Calculated properties

With r2SCAN+rVV10, we obtain for Ba2Zn11Mn2As2Te6Se6 (P-4m2) a formation energy per atom of -0.81 eV/atom.